[r²SCAN with the gap of HSE06, with independent particles] CaDyN2NbO4Ti [Pc], gap: HSE06, wavelength: 193, period: 100, width: 30, height: 150: index of refraction of the film at 193 nm = 2.15, film extinction coefficient at 193 nm = 1.17
[r²SCAN, with independent particles] C3Cl2Zr4 [P-3m1], gap: HSE06, wavelength: 193, period: 100, width: 30, height: 150: index of refraction of the film at 193 nm = 2.19, film extinction coefficient at 193 nm = 1.36
[r²SCAN with the gap of HSE06, with independent particles] Cl2Ga2SeTe [P2_1], gap: HSE06, wavelength: 193, period: 100, width: 30, height: 150: index of refraction of the film at 193 nm = 2.36, film extinction coefficient at 193 nm = 1.60
[r²SCAN, with independent particles] MnNi2S3 [P6_3/mmc], gap: own, wavelength: 193, period: 100, width: 30, height: 150: index of refraction of the film at 193 nm = 2.22, film extinction coefficient at 193 nm = 1.62
[r²SCAN with the gap of HSE06, with independent particles] MnN2Sn [Pna2_1], gap: HSE06, wavelength: 193, period: 100, width: 30, height: 150: index of refraction of the film at 193 nm = 2.50, film extinction coefficient at 193 nm = 1.05
[r²SCAN+rVV10 with the gap of G0W0 from r²SCAN, with independent particles] SbOCl [R-3], gap: G0W0, wavelength: 193, period: 100, width: 30, height: 150: index of refraction of the film at 193 nm = 2.72, film extinction coefficient at 193 nm = 0.87
[r²SCAN+U with the gap of HSE06, with independent particles] CrO8Ti2V2 [P1], gap: HSE06, wavelength: 193, period: 100, width: 36, height: 150: index of refraction of the film at 193 nm = 2.26, film extinction coefficient at 193 nm = 1.12
[r²SCAN+U with the gap of HSE06, with independent particles] BiCu2O4 [I4_1/a], gap: HSE06, wavelength: 193, period: 100, width: 30, height: 200: index of refraction of the film at 193 nm = 2.27, film extinction coefficient at 193 nm = 1.15
[r²SCAN+U with the gap of HSE06, with independent particles] Bi2NaNbO6 [Pa-3], gap: HSE06, wavelength: 193, period: 100, width: 30, height: 150: index of refraction of the film at 193 nm = 2.25, film extinction coefficient at 193 nm = 1.24
[r²SCAN+rVV10 with the gap of HSE06, with independent particles] BrCa2ITe [R3m], gap: HSE06, wavelength: 193, period: 100, width: 30, height: 150: index of refraction of the film at 193 nm = 2.53, film extinction coefficient at 193 nm = 1.38